Crystal  Symmetry  Functional  Theoretical min. direct gap [eV]
LaAgO3  #40  HSE06  2.837